DFT results

Within HSE06 hybrid DFT, Zn3CuO (Pm-3m) (fixed Ni3CuO cell) is found to have a calculated band gap of 0.00 eV.